Computed values

HSE06 hybrid DFT predicts that Br2 Ca1 Pb1 Te1 in #10 (remark: doubtful: it includes the strain energy of another functional's geometry) has an energy of mixing ΔE_mix (reference states: Pb2TeBr2 and Ca2TeBr2, both in space group R-3m) of -5.954 meV/atom.